Calculations on trigonal Al₃As₂P (space group P3m1, No. 156) with PET-MAD-S 1.6 (machine-learned potential) yield a ΔEf of -0.65 eV per atom.
Calculations on rhombohedral AlIn₂ScO₆ (space group R3, No. 146) with BLYP (remark: doubtful: it includes the strain energy of another functional's geometry) yield a ΔEf of -2.46 eV per atom.
With PBE+D3(BJ), we obtain for hexagonal ordered Ta₀.₅Nb₀.₅S₂ (space group P-6m2, No. 187) a ΔEf of -1.16 eV per atom.
Calculations on hexagonal MoSnSe₂Te₂ (space group P-6m2, No. 187) with PBE+rVV10L yield a ΔEf of -0.27 eV per atom.
Calculations on orthorhombic ordered AuCl₀.₅Br₀.₅ (space group Amm2, No. 38) with PBEsol yield a ΔEf of 0.08 eV per atom.
Calculations on trigonal SiAl₂ (space group P-3m1, No. 164) with vdW-DF2 (remark: doubtful: it includes the strain energy of another functional's geometry) yield a ΔEf of 0.36 eV per atom.
Calculations on tetragonal SnHfSr₂O₆ (space group P4/m, No. 83) with PBE yield a ΔEf of -2.81 eV per atom.
Calculations on orthorhombic Gd₄N₂Se₃ (space group Pnnm, No. 58) with PBE+U yield a ΔEf of -1.98 eV per atom.
Calculations on hexagonal In₂ScP₂As (space group P-6m2, No. 187) with LDA yield a ΔEf of -0.23 eV per atom.
Calculations on rhombohedral MnFeSSe (space group R3m, No. 160) with MACE-MPA-0 (machine-learned potential) yield a ΔEf of -0.22 eV per atom.
With PET-MAD-S 1.6 (machine-learned potential), we obtain for hexagonal TaWTe₄ (space group P-6m2, No. 187) (remark: doubtful: it includes the strain energy of another functional's geometry) a ΔEf of -0.24 eV per atom.
Calculations on orthorhombic Cu₆VZr (space group Pmm2, No. 25) with PBE yield a ΔEf of 0.01 eV per atom.
With PBEsol, we obtain for In3Sb (space group Pmm2) a ΔEf of 0.03 eV per atom.
With r2SCAN, we obtain for orthorhombic TiHfSrBaO₆ (space group Pmm2, No. 25) a ΔEf of -3.53 eV per atom.
With PET-MAD-S 1.6 (machine-learned potential), we obtain for hexagonal SbNbSe₄ (space group P-6m2, No. 187) (remark: doubtful: it includes the strain energy of another functional's geometry) a ΔEf of -0.41 eV per atom.
With PBEsol, we obtain for rhombohedral GaAl₃As₃Bi (space group R3m, No. 160) a ΔEf of -0.22 eV per atom.